Formula & Case & Functional & Remark & Quadrupole coupling C_Q of ²H [MHz] & Field-gradient asymmetry η \\
\hline
amorphous InGaZnO4 of low density (5.24 g/cm³) & H atom (of a hydroxyl; nearest O at 0.978 and 1.82 Å; its O has Zn at 1.97 Å (which has 5 O), In at 2.14 Å (6 O)) at interstitial H (charge -1; as a hydroxyl; nearest metals Zn at 2.5 Å, In at 2.7 Å, In at 2.9 Å, Zn at 3.0 Å and In at 3.4 Å) & HSE06 on r2SCAN geometries & such values missed their lab check, which had only other elements; a learned potential made the glass; the structure isn't a minimum in HSE06; it may ionize in a larger cell; metals trap two of the electrons, and in HSE06 such forms are almost never as stable as charge +1 & 0.254 & 0.08 \\